LaIrSiN in P4/nmm by DFT (PBEsol) (remark: without LO-TO splitting) → highest zone-center phonon frequency 807 cm-1
MgZrRh in P4/nmm by DFT (LDA) → volume 17.4 Å³/atom
TiTaWAl in Pmmm by DFT (PBEsol) → density of states within about 0.2 eV of the Fermi level 0.841 states/eV per atom, mean Fermi velocity 3.275 10⁵ m/s, shear modulus (Hill average) 62.63 GPa, Young's modulus (Hill average) 169.0 GPa, Drude plasma energy (mean over directions) 4.398 eV, resistivity times mean free path, ρλ (mean over directions) 10.19 10⁻¹⁶ Ω m²
InGa3As4 in Pmm2, -0.5% biaxial strain in the (010) plane by PET-OMAD-S (machine-learned potential) → volume 23.9 Å³/atom
Hf2PbSiO8 in Cmm2 by mTASK → mean electron effective mass 0.48 m_e
tetradymite-type Hf2PTe2 in R-3m by HSE06+D3(BJ) → computed band gap 0.00 eV
MgZnS2 in I-42d by DFT (r2SCAN) (remark: without LO-TO splitting) → highest zone-center phonon frequency 356 cm-1
MgNi2AsP in Fmm2 by PET-OMat-S (machine-learned potential) → highest zone-centre vibration of the computed cell 373.8 cm⁻¹
B1 magnesium selenide, +1.2% uniaxial strain along [001] by DFT (PBEsol) (remark: without LO-TO splitting) → highest zone-center phonon frequency 196 cm-1
TaV2SiC4 in P3m1, +2% biaxial strain in the (10-10) plane by optB88-vdW → computed band gap 0.00 eV
Sn3GeS2Se6 in P3m1, +1.6% biaxial strain in the (0001) plane, other dimensions held by rVV10 → lowest optical phonon at the zone centre (negative if imaginary) 14.67 cm⁻¹
LaCuOTe in P4/nmm by r²SCAN+D3(BJ)-ATM → formation energy -2.10 eV/atom